First-principles data

compound; space group; case; method; remark; result; experimental value
KIn2F7; Cmmm; -; r2SCAN; -; effective mass of electrons 0.49 m_e; -
Cd3Zn4Se7; R3m; -1% biaxial strain in the (0001) plane; HSE06; without LO-TO splitting; highest Γ-point phonon frequency 242 cm^-1; -
AgGa; R-3m; -; PBEsol; -; "density ρ 8.888 g/cm³; mean NN distance 2.790 Å; lattice parameter along the a axis 2.942 Å; length of lattice vector c 13.28 Å; average nearest-neighbor distance at the 12-coordinate Ag site 2.866 Å"; -
ScInN2; P4/nmm; +0.75% biaxial strain in the (001) plane; PBEsol on HSE06 bands+SOC; doubtful; "one-third of the trace of the electron mobility tensor at room temperature 200.1 cm2/V·s; μn (∥ strain plane, avg., 300 K) 300.2 cm2/V·s; directionally averaged hole mobility at room temperature 87.49 cm2/V·s; average hole mobility in the strained plane at room temperature 112.6 cm2/V·s"; -
CsTaOBrCl3; P1; -; TPSS; -; theoretical Eg^dir 2.740 eV; -
PbTaNbO6; Cm; -; PBEsol; -; "speed of sound (longitudinal, polycrystalline) 4.639 km/s; transverse wave speed cT in a polycrystalline solid 2.502 km/s; Debye temperature ΘD from the average sound velocity 339.2 K"; -
Ti4Pt4Sn3Si; Amm2; -; HSE06; -; theoretical Eg^dir 1.306 eV; -
SrPdP; I41md; -1% uniaxial strain along [100]; PBEsol; -; "N(E) within ~0.2 eV of EF 0.421 states/eV per atom; E_strained − E_unstrained 0.626 meV atom⁻¹; longitudinal stress in uniaxial tension (+) or compression (−) -0.942 GPa"; -
KPF6; R-3; -; SevenNet-0 (machine-learned potential); -; formation energy per atom -2.74 eV per atom; KPF6 (phase not stated): formation enthalpy = -2337 kJ/mol, or -3.028 eV/atom
SrNiSi2; R-3m; -; HSE06; -; Debye temperature ΘD from the average sound velocity 418.1 K; -
Ca2Zn2SiGe; P-6m2; -; PET-OMAD-S (machine-learned potential); -; volume 20.6 Å^3/atom; -
BaLaGa2Ge2; P-3m1; -; PBEsol; -; formation energy per atom -0.68 eV per atom; -